Calculated properties

formula & space group & functional & atomic volume [Å³/atom] \\
\hline
LiFeO2 & I41/amd & MACE-MPA-0 (machine-learned potential) & 9.6 \\
ordered SnSe$_{0.25}$S$_{1.75}$ & P3m1, #156 & PBE+D3(BJ) & 22.9 \\
BiMnO$_3$ & R3c, #161 & PBEsol & 12.0 \\
TaNbSb$_2$O$_{10}$ & P1, #1 & MACE-MPA-0 (machine-learned potential) & 12.3 \\